rev-vdW-DF2 predicts that Ta(HF)NF3_ad on N-term. ε-TaN(10-11) (remark: some starts fell apart, so it may be short-lived) has a Ta–N bond length in the adsorbate of 1.87 angstrom.